DFT results

We ran transition-state theory with Eckart tunneling on PBE0-D3(BJ)//ωB97X-D3(BJ) on gas-phase protolytic ligand exchange between SnCl4 and (CH3)2NNH2 forming Sn(CH3N(CH3)NH)Cl3 and HCl (remark: the same calculation in ωB97M-V missed its lab check on rates) and found that its log₁₀[k_∞(100 °C)/(cm³ molec⁻¹ s⁻¹)] is -20.5, its log₁₀[k_∞(200 °C)/(cm³ molec⁻¹ s⁻¹)] is -19.3, its log₁₀[k_∞(300 °C)/(cm³ molec⁻¹ s⁻¹)] is -18.5 and its log₁₀[k_∞(400 °C)/(cm³ molec⁻¹ s⁻¹)] is -17.9.
We ran transition-state theory with Eckart tunneling on PBE0-D3(BJ)//ωB97X-D3(BJ) on the gas-phase ligand exchange Cu(P(CH3)3)(acac) + SiH3N(CH3)2 → Cu(N(CH3)2)(P(CH3)3) + SiH3OC(CH3)(CHC(CH3)(O)) (acac: acetylacetonate) (remark: not checked against measurements; in ωB97M-V at 300 °C it's limited by the products' separation, so only an upper bound) and found that its log₁₀[k_∞(100 °C)/(cm³ molec⁻¹ s⁻¹)] is -26.2, its log₁₀[k_∞(200 °C)/(cm³ molec⁻¹ s⁻¹)] is -22.6, its log₁₀[k_∞(300 °C)/(cm³ molec⁻¹ s⁻¹)] is -20.3 and its log₁₀[k_∞(400 °C)/(cm³ molec⁻¹ s⁻¹)] is -19.0.
When the gas-phase proton-transfer reaction TaBr3Cl2 + HCl → TaBr2Cl3 + HBr is calculated with transition-state theory with Eckart tunneling on PBE0-D3(BJ)//ωB97X-D3(BJ) (remark: the same calculation in ωB97M-V missed its lab check on rates), the log₁₀[k_∞(100 °C)/(cm³ molec⁻¹ s⁻¹)] is -14.5, the log₁₀[k_∞(200 °C)/(cm³ molec⁻¹ s⁻¹)] is -14.2, the log₁₀[k_∞(300 °C)/(cm³ molec⁻¹ s⁻¹)] is -13.9 and the log₁₀[k_∞(400 °C)/(cm³ molec⁻¹ s⁻¹)] is -13.7.
When the gas-phase reaction Ru(acac)2(CO)2 + C6H5OH → Ru(OC6H5)(acac)(CO)2 + Hacac (second reactant: a molecular model of a phenolic hydroxyl; surface modeled: an oxidised carbon mask, or a resist; Hacac: acetylacetone (enol), acac: acetylacetonate) is calculated with transition-state theory with Eckart tunneling on PBE0-D3(BJ)//ωB97X-D3(BJ) (remark: not checked against measurements; in ωB97M-V at 300 °C it's limited by the products' separation, so only an upper bound; the new group bends back onto the metal, which a surface may not allow), the log₁₀[k_∞(100 °C)/(cm³ molec⁻¹ s⁻¹)] is -23.9, the log₁₀[k_∞(200 °C)/(cm³ molec⁻¹ s⁻¹)] is -20.7, the log₁₀[k_∞(300 °C)/(cm³ molec⁻¹ s⁻¹)] is -18.6 and the log₁₀[k_∞(400 °C)/(cm³ molec⁻¹ s⁻¹)] is -17.3.
We ran transition-state theory with Eckart tunneling on PBE0-D3(BJ)//ωB97X-D3(BJ) on the gas-phase oxidative addition of H2O to IrH(PF3)3 to form IrH2(OH)(PF3)3 (remark: the same calculation in ωB97M-V missed its lab check on rates; may be far slower at low pressure) and found that its log₁₀[k_∞(100 °C)/(cm³ molec⁻¹ s⁻¹)] is -27.4, its log₁₀[k_∞(200 °C)/(cm³ molec⁻¹ s⁻¹)] is -24.6, its log₁₀[k_∞(300 °C)/(cm³ molec⁻¹ s⁻¹)] is -22.7 and its log₁₀[k_∞(400 °C)/(cm³ molec⁻¹ s⁻¹)] is -21.3.
We ran transition-state theory with Eckart tunneling on r2SCAN-D4//ωB97X-D3(BJ) on the metathesis reaction WHF5 + AlH3 → WH2F4 + AlH2F in the gas phase (remark: not checked against measurements; in ωB97M-V at 300 °C it's limited by collisions, so only an upper bound; one step's saddle wasn't found in DFT; overstated, as the saddle lies below the reactants; the pair may be trapped as a complex) and found that its log₁₀[k_∞(100 °C)/(cm³ molec⁻¹ s⁻¹)] is -9.4, its log₁₀[k_∞(200 °C)/(cm³ molec⁻¹ s⁻¹)] is -9.3, its log₁₀[k_∞(300 °C)/(cm³ molec⁻¹ s⁻¹)] is -9.3 and its log₁₀[k_∞(400 °C)/(cm³ molec⁻¹ s⁻¹)] is -9.2.